Relaxed structures from a DFT study of interstitial Zn at the Ga core of the Lomer edge dislocation in GaP (F-43m)

They can include metastable forms and reference structures, such as a clean host or a free molecule. Learned potentials proposed many of the starting structures, and made any amorphous part.

The defect in the dipole's cell (Ga280P280Zn, charge +1, net moment 1 μB), relaxed in r2SCAN:
561
Lattice="19.1433 -19.3605 -1.9294 19.1434 19.3605 1.9258 0 0 15.4207" pbc="T T T"
Ga 19.129 -17.299 -0.003
P 17.338 -15.86 -0.003
P 21.12 -15.904 -0.003
Ga 19.647 -11.765 -0.003
Ga 23.48 -11.796 -0.004
Ga 15.903 -11.664 -0.003
Ga 12.143 -11.5 -0.003
P 25.481 -10.452 -0.004
P 21.584 -10.381 -0.004
P 14.073 -10.252 -0.003
P 17.813 -10.328 -0.003
P 10.206 -10.245 -0.003
Ga 8.289 -6.415 -0.003
Ga 12.125 -6.415 -0.005
Ga 15.883 -6.309 -0.006
Ga 19.605 -6.224 -0.004
Ga 23.456 -6.208 -0.004
Ga 27.382 -6.129 -0.004
Ga 31.32 -6.131 -0.004
P 10.207 -5.165 -0.009
P 6.465 -5.007 -0.003
P 13.961 -5.023 -0.008
P 17.672 -4.845 -0.005
P 21.478 -4.827 -0.004
P 25.361 -4.772 -0.004
P 33.342 -4.773 -0.004
P 29.352 -4.659 -0.004
Ga 8.954 -1.166 0.026
Ga 11.51 -1.235 -0.005
Ga 5.282 -0.787 -0.008
Ga 15.177 -0.834 -0.036
Ga 1.443 -0.714 -0.004
Ga 18.979 -0.717 -0.005
Ga 22.851 -0.671 -0.004
Ga 35.855 -0.67 -0.005
Ga 26.791 -0.575 -0.004
Ga 31.913 -0.575 -0.005
P 18.766 -18.645 1.926
Ga 17.569 -14.502 1.925
Ga 21.37 -14.544 1.927
P 23.374 -13.182 1.931
P 19.524 -13.128 1.926
P 15.827 -12.986 1.926
Ga 10.206 -8.958 1.926
Ga 14.069 -8.962 1.925
Ga 17.824 -8.991 1.925
Ga 21.598 -8.995 1.925
Ga 25.482 -9.021 1.925
P 8.271 -7.698 1.926
P 12.141 -7.697 1.925
P 15.946 -7.618 1.925
P 19.692 -7.589 1.925
P 23.53 -7.61 1.924
P 27.418 -7.566 1.924
Ga 10.21 -3.912 1.926
Ga 6.559 -3.706 1.925
Ga 13.887 -3.733 1.926
Ga 17.496 -3.494 1.925
Ga 21.303 -3.454 1.924
Ga 25.234 -3.374 1.924
Ga 33.472 -3.375 1.923
Ga 29.352 -3.226 1.924
P 11.979 -2.472 1.926
P 8.47 -2.437 1.926
P 4.905 -2.12 1.926
P 15.532 -2.138 1.925
P 19.306 -2.066 1.925
P 23.159 -2.033 1.924
P 35.547 -2.032 1.923
P 27.16 -1.927 1.924
P 31.545 -1.928 1.923
Ga 10.604 0.649 1.924
Zn 13.246 1.596 1.925
Ga 7.629 1.915 1.925
Ga 3.793 2.021 1.926
Ga 16.638 2.035 1.925
Ga 20.441 2.06 1.925
Ga 24.197 2.121 1.924
Ga 34.509 2.121 1.923
Ga 27.706 2.579 1.924
Ga 30.998 2.578 1.924
P 9.834 3.063 1.925
P 5.827 3.385 1.926
P 14.609 3.395 1.926
P 18.458 3.458 1.925
P 22.227 3.501 1.925
P 25.769 3.78 1.924
P 32.935 3.779 1.923
P 29.352 4.128 1.923
Ga 8.255 7.425 1.926
Ga 12.137 7.399 1.926
Ga 16.069 7.558 1.925
Ga 19.907 7.597 1.925
Ga 23.651 7.697 1.924
Ga 27.411 7.861 1.924
P 10.203 8.874 1.926
P 14.059 8.892 1.926
P 17.967 8.977 1.925
P 21.742 9.036 1.924
P 25.481 9.108 1.924
Ga 16.102 13.149 1.925
Ga 19.959 13.142 1.924
Ga 23.685 13.064 1.924
P 18.082 14.533 1.924
P 21.895 14.527 1.923
Ga 8.955 -1.166 3.825
P 7.37 0.533 3.848
P 12.153 5.935 3.842
Ga 19.155 -17.298 3.853
P 17.355 -15.862 3.853
P 21.167 -15.913 3.853
Ga 19.647 -11.763 3.854
Ga 23.479 -11.792 3.858
Ga 15.903 -11.663 3.854
Ga 12.143 -11.5 3.853
P 21.583 -10.379 3.855
P 25.479 -10.446 3.857
P 14.073 -10.252 3.854
P 17.813 -10.327 3.854
P 10.206 -10.245 3.854
Ga 8.289 -6.415 3.854
Ga 12.125 -6.415 3.855
Ga 15.884 -6.309 3.856
Ga 19.605 -6.224 3.853
Ga 23.457 -6.208 3.853
Ga 27.382 -6.129 3.852
Ga 31.32 -6.131 3.851
P 10.207 -5.165 3.86
P 6.465 -5.007 3.854
P 13.961 -5.023 3.859
P 17.672 -4.844 3.855
P 21.478 -4.827 3.853
P 25.362 -4.772 3.852
P 33.342 -4.773 3.851
P 29.352 -4.659 3.851
Ga 11.509 -1.234 3.856
Ga 5.282 -0.787 3.86
Ga 15.176 -0.834 3.885
Ga 1.442 -0.714 3.856
Ga 18.979 -0.717 3.854
Ga 22.851 -0.671 3.853
Ga 35.855 -0.67 3.851
Ga 26.791 -0.575 3.852
Ga 31.913 -0.575 3.851
P 13.095 0.458 3.915
P 3.485 0.671 3.857
P 16.94 0.667 3.852
P 20.798 0.713 3.854
P 24.672 0.788 3.853
P 34.034 0.788 3.851
P 28.232 1.299 3.851
P 30.471 1.299 3.852
Ga 10.134 4.465 3.891
Ga 6.107 4.737 3.868
Ga 14.291 4.718 3.858
Ga 18.178 4.817 3.854
Ga 21.985 4.858 3.853
Ga 25.662 5.099 3.852
Ga 33.036 5.099 3.851
Ga 29.349 5.373 3.852
P 8.206 5.991 3.865
P 16.166 6.175 3.862
P 20.028 6.233 3.855
P 23.727 6.375 3.853
P 27.419 6.581 3.852
P 31.28 6.58 3.851
Ga 10.205 10.322 3.853
Ga 14.069 10.328 3.852
Ga 17.96 10.365 3.853
Ga 21.736 10.375 3.852
Ga 25.487 10.398 3.852
P 16.023 11.744 3.852
P 12.138 11.791 3.853
P 19.867 11.776 3.852
P 23.614 11.75 3.852
Ga 18.261 15.907 3.852
Ga 22.078 15.879 3.852
P 20.26 17.298 3.852
P 18.776 -18.643 5.78
Ga 17.576 -14.502 5.78
Ga 21.387 -14.545 5.78
P 23.398 -13.197 5.779
P 19.535 -13.132 5.78
P 15.831 -12.987 5.781
Ga 10.206 -8.958 5.782
Ga 14.068 -8.963 5.782
Ga 17.824 -8.991 5.782
Ga 21.598 -8.993 5.782
Ga 25.482 -9.019 5.783
P 8.27 -7.697 5.783
P 12.141 -7.698 5.784
P 15.946 -7.62 5.783
P 19.692 -7.588 5.782
P 23.53 -7.609 5.782
P 27.419 -7.567 5.779
Ga 10.195 -3.89 5.786
Ga 6.578 -3.684 5.769
Ga 13.852 -3.706 5.777
Ga 17.497 -3.501 5.79
Ga 21.301 -3.453 5.78
Ga 25.233 -3.374 5.78
Ga 33.472 -3.375 5.779
Ga 29.352 -3.226 5.779
P 8.474 -2.394 5.782
P 11.947 -2.438 5.816
P 15.534 -2.15 5.807
P 4.904 -2.119 5.786
P 19.302 -2.066 5.782
P 23.158 -2.033 5.781
P 35.547 -2.032 5.779
P 27.159 -1.927 5.78
P 31.546 -1.928 5.779
Ga 7.84 1.844 5.786
Ga 12.594 1.831 5.791
Ga 3.864 2.019 5.784
Ga 16.555 2.012 5.779
Ga 20.404 2.062 5.779
Ga 24.182 2.122 5.78
Ga 34.519 2.122 5.778
Ga 27.701 2.579 5.779
Ga 30.999 2.579 5.779
P 10.2 2.971 5.783
P 5.97 3.336 5.781
P 14.447 3.331 5.78
P 18.39 3.447 5.78
P 22.202 3.498 5.78
P 25.76 3.778 5.779
P 32.94 3.778 5.779
P 29.35 4.126 5.779
Ga 8.25 7.432 5.79
Ga 12.14 7.399 5.771
Ga 16.074 7.566 5.784
Ga 19.909 7.599 5.782
Ga 23.651 7.698 5.78
Ga 27.412 7.861 5.78
P 10.204 8.875 5.779
P 14.061 8.894 5.778
P 17.971 8.982 5.784
P 21.743 9.037 5.781
P 25.481 9.108 5.78
Ga 16.102 13.148 5.78
Ga 19.959 13.142 5.78
Ga 23.684 13.064 5.78
P 18.082 14.533 5.78
P 21.895 14.527 5.781
Ga 19.16 -17.297 7.707
P 17.358 -15.862 7.707
P 21.174 -15.913 7.707
Ga 19.652 -11.766 7.708
Ga 23.49 -11.802 7.706
Ga 15.905 -11.664 7.708
Ga 12.143 -11.5 7.708
P 25.49 -10.457 7.707
P 21.591 -10.386 7.706
P 14.074 -10.254 7.709
P 17.816 -10.33 7.709
P 10.205 -10.246 7.709
Ga 8.286 -6.408 7.709
Ga 12.119 -6.406 7.708
Ga 15.873 -6.302 7.707
Ga 19.603 -6.224 7.711
Ga 23.454 -6.205 7.707
Ga 27.383 -6.129 7.707
Ga 31.321 -6.131 7.707
P 10.2 -5.156 7.715
P 6.467 -4.997 7.7
P 13.952 -5.013 7.707
P 17.669 -4.847 7.716
P 21.475 -4.825 7.708
P 25.361 -4.771 7.707
P 33.342 -4.773 7.707
P 29.352 -4.659 7.707
Ga 8.999 -1.154 7.722
Ga 11.417 -1.159 7.729
Ga 5.309 -0.779 7.712
Ga 15.111 -0.786 7.714
Ga 1.454 -0.711 7.71
Ga 18.962 -0.714 7.708
Ga 22.842 -0.669 7.707
Ga 35.861 -0.669 7.706
Ga 26.788 -0.574 7.707
Ga 31.914 -0.574 7.706
P 7.41 0.528 7.711
P 13.005 0.521 7.718
P 3.505 0.673 7.71
P 16.911 0.67 7.709
P 20.782 0.716 7.708
P 24.664 0.789 7.708
P 34.038 0.789 7.706
P 28.23 1.299 7.706
P 30.47 1.298 7.706
Ga 10.205 4.453 7.71
Ga 6.143 4.723 7.709
Ga 14.271 4.718 7.708
Ga 18.17 4.815 7.708
Ga 21.979 4.858 7.708
Ga 25.66 5.099 7.707
Ga 33.039 5.099 7.707
Ga 29.349 5.372 7.706
P 8.243 5.97 7.707
P 12.167 5.962 7.706
P 16.158 6.162 7.707
P 20.022 6.23 7.708
P 23.724 6.374 7.707
P 27.418 6.58 7.707
P 31.281 6.579 7.706
Ga 10.208 10.322 7.708
Ga 14.069 10.328 7.706
Ga 17.961 10.368 7.71
Ga 21.736 10.376 7.708
Ga 25.487 10.399 7.708
P 16.023 11.744 7.708
P 12.139 11.792 7.708
P 19.868 11.777 7.709
P 23.615 11.75 7.707
Ga 18.261 15.907 7.709
Ga 22.08 15.881 7.709
P 20.261 17.298 7.709
P 18.776 -18.643 9.634
Ga 17.576 -14.503 9.635
Ga 21.387 -14.546 9.634
P 23.398 -13.197 9.634
P 19.535 -13.133 9.634
P 15.831 -12.988 9.635
Ga 10.204 -8.954 9.635
Ga 14.065 -8.96 9.635
Ga 17.82 -8.989 9.634
Ga 21.6 -8.996 9.632
Ga 25.482 -9.019 9.63
P 8.268 -7.696 9.635
P 12.138 -7.694 9.635
P 15.941 -7.616 9.635
P 19.693 -7.592 9.633
P 23.53 -7.61 9.632
P 27.419 -7.567 9.634
Ga 10.203 -3.869 9.636
Ga 6.573 -3.699 9.636
Ga 13.844 -3.706 9.636
Ga 17.48 -3.483 9.635
Ga 21.296 -3.452 9.635
Ga 25.231 -3.373 9.634
Ga 33.472 -3.374 9.634
Ga 29.352 -3.226 9.634
P 8.45 -2.413 9.635
P 11.964 -2.424 9.636
P 4.909 -2.119 9.636
P 15.508 -2.127 9.635
P 19.295 -2.063 9.635
P 23.153 -2.031 9.635
P 35.549 -2.032 9.633
P 27.157 -1.927 9.634
P 31.546 -1.927 9.634
Ga 7.851 1.849 9.636
Ga 12.563 1.845 9.636
Ga 3.874 2.021 9.636
Ga 16.541 2.019 9.635
Ga 20.397 2.063 9.635
Ga 24.179 2.122 9.635
Ga 34.521 2.122 9.633
Ga 27.7 2.579 9.634
Ga 30.999 2.579 9.634
P 10.204 2.985 9.636
P 5.979 3.338 9.636
P 14.434 3.335 9.636
P 18.383 3.447 9.635
P 22.198 3.498 9.635
P 25.759 3.778 9.634
P 32.941 3.777 9.634
P 29.35 4.126 9.634
Ga 8.266 7.416 9.636
Ga 12.146 7.411 9.636
Ga 16.068 7.556 9.636
Ga 19.907 7.598 9.636
Ga 23.65 7.697 9.634
Ga 27.411 7.861 9.635
P 10.207 8.876 9.636
P 14.065 8.898 9.636
P 17.967 8.975 9.636
P 21.742 9.037 9.636
P 25.48 9.107 9.635
Ga 16.101 13.148 9.636
Ga 19.961 13.145 9.636
Ga 23.691 13.071 9.63
P 18.082 14.533 9.636
P 21.896 14.528 9.636
Ga 8.998 -1.154 11.549
Ga 11.417 -1.159 11.543
Ga 19.155 -17.298 11.562
P 17.355 -15.862 11.562
P 21.167 -15.913 11.561
Ga 19.647 -11.763 11.56
Ga 23.479 -11.793 11.555
Ga 15.903 -11.664 11.562
Ga 12.142 -11.5 11.562
P 21.584 -10.381 11.559
P 25.479 -10.447 11.556
P 14.073 -10.253 11.561
P 17.813 -10.328 11.561
P 10.205 -10.245 11.562
Ga 8.286 -6.409 11.562
Ga 12.119 -6.407 11.563
Ga 15.873 -6.303 11.563
Ga 19.604 -6.226 11.558
Ga 23.456 -6.208 11.561
Ga 27.382 -6.129 11.561
Ga 31.32 -6.131 11.562
P 10.2 -5.157 11.557
P 6.467 -4.997 11.571
P 13.952 -5.014 11.564
P 17.67 -4.848 11.554
P 21.476 -4.827 11.561
P 25.361 -4.772 11.561
P 33.342 -4.773 11.561
P 29.352 -4.659 11.561
Ga 5.308 -0.779 11.561
Ga 15.111 -0.786 11.557
Ga 1.454 -0.711 11.563
Ga 18.962 -0.714 11.563
Ga 22.841 -0.669 11.562
Ga 35.861 -0.669 11.561
Ga 26.788 -0.574 11.562
Ga 31.914 -0.574 11.561
P 7.41 0.527 11.561
P 13.005 0.52 11.554
P 3.504 0.673 11.563
P 16.911 0.67 11.562
P 20.781 0.716 11.562
P 24.664 0.789 11.562
P 34.038 0.789 11.56
P 28.23 1.299 11.561
P 30.47 1.298 11.561
Ga 10.205 4.453 11.562
Ga 6.143 4.723 11.562
Ga 14.27 4.717 11.564
Ga 18.17 4.814 11.563
Ga 21.979 4.858 11.562
Ga 25.66 5.099 11.562
Ga 33.039 5.098 11.561
Ga 29.349 5.372 11.561
P 8.243 5.97 11.565
P 12.167 5.962 11.566
P 16.157 6.162 11.564
P 20.021 6.229 11.563
P 23.724 6.374 11.562
P 27.418 6.579 11.562
P 31.281 6.579 11.561
Ga 10.208 10.322 11.564
Ga 14.069 10.328 11.566
Ga 17.961 10.368 11.561
Ga 21.741 10.381 11.561
Ga 25.485 10.4 11.561
P 16.023 11.744 11.564
P 12.139 11.792 11.564
P 19.868 11.777 11.561
P 23.619 11.758 11.561
Ga 18.262 15.908 11.563
Ga 22.083 15.884 11.563
P 20.263 17.299 11.562
P 18.766 -18.645 13.489
Ga 17.569 -14.502 13.489
Ga 21.37 -14.544 13.487
P 23.374 -13.183 13.483
P 19.524 -13.128 13.488
P 15.827 -12.986 13.49
Ga 10.205 -8.958 13.49
Ga 14.068 -8.963 13.489
Ga 17.824 -8.992 13.489
Ga 21.598 -8.995 13.488
Ga 25.482 -9.021 13.488
P 8.27 -7.697 13.489
P 12.141 -7.698 13.488
P 15.946 -7.62 13.488
P 19.692 -7.589 13.488
P 23.53 -7.61 13.489
P 27.418 -7.567 13.489
Ga 10.196 -3.89 13.485
Ga 6.579 -3.684 13.502
Ga 13.852 -3.706 13.494
Ga 17.498 -3.501 13.479
Ga 21.301 -3.454 13.489
Ga 25.233 -3.374 13.488
Ga 33.472 -3.375 13.489
Ga 29.352 -3.227 13.489
P 8.475 -2.394 13.489
P 11.947 -2.438 13.456
P 15.535 -2.151 13.464
P 4.904 -2.119 13.487
P 19.303 -2.067 13.488
P 23.158 -2.033 13.488
P 35.548 -2.032 13.488
P 27.159 -1.927 13.489
P 31.545 -1.928 13.488
Ga 7.839 1.844 13.486
Ga 12.593 1.831 13.481
Ga 3.864 2.019 13.49
Ga 16.555 2.011 13.492
Ga 20.404 2.061 13.491
Ga 24.182 2.122 13.49
Ga 34.519 2.122 13.488
Ga 27.701 2.579 13.489
Ga 30.999 2.579 13.489
P 10.2 2.971 13.489
P 5.97 3.336 13.491
P 14.447 3.33 13.492
P 18.389 3.447 13.491
P 22.202 3.498 13.49
P 25.76 3.778 13.489
P 32.94 3.777 13.489
P 29.35 4.126 13.489
Ga 8.25 7.432 13.482
Ga 12.14 7.399 13.501
Ga 16.074 7.566 13.488
Ga 19.91 7.601 13.488
Ga 23.651 7.698 13.489
Ga 27.411 7.861 13.488
P 10.204 8.874 13.493
P 14.061 8.893 13.494
P 17.971 8.981 13.487
P 21.744 9.039 13.487
P 25.481 9.109 13.489
Ga 16.102 13.148 13.491
Ga 19.96 13.143 13.49
Ga 23.69 13.07 13.494
P 18.082 14.533 13.49
P 21.895 14.526 13.489
P 7.37 0.533 15.424
P 13.095 0.457 15.356
P 3.484 0.671 15.417
P 16.94 0.666 15.418
P 20.798 0.713 15.416
P 24.672 0.788 15.417
P 34.034 0.788 15.415
P 28.232 1.299 15.416
P 30.471 1.298 15.416
Ga 10.134 4.465 15.38
Ga 6.107 4.737 15.404
Ga 14.291 4.718 15.414
Ga 18.179 4.818 15.416
Ga 21.985 4.859 15.417
Ga 25.662 5.1 15.417
Ga 33.036 5.099 15.416
Ga 29.349 5.373 15.416
P 12.154 5.935 15.43
P 8.206 5.991 15.407
P 16.166 6.174 15.41
P 20.028 6.234 15.415
P 23.727 6.375 15.416
P 27.419 6.581 15.416
P 31.279 6.581 15.416
Ga 10.205 10.322 15.419
Ga 14.069 10.328 15.42
Ga 17.96 10.366 15.418
Ga 21.736 10.375 15.417
Ga 25.487 10.398 15.417
P 16.023 11.744 15.419
P 23.614 11.75 15.417
P 12.138 11.791 15.419
P 19.867 11.776 15.418
Ga 18.261 15.907 15.417
Ga 22.079 15.88 15.415
P 20.261 17.298 15.416
